Computed values

* ordered K0.25Rb0.75LiTe [Pmm2, No. 25]: DFT-HSE06 energy relative to the I4mm order -0.233 meV/atom
* AsCo2MgP [Cm, No. 8]: HISS (remark: doubtful: it includes the strain energy of another functional's geometry) energy relative to the I4mm order -5.449 meV/atom
* CsRbMgI4 [Cmmm]: DFT-r2SCAN energy relative to the I4mm order -0.090 meV/atom
* ordered KCaAs0.25P0.75 [Amm2, No. 38]: DFT-PBEsol energy relative to the I4mm order -0.044 meV/atom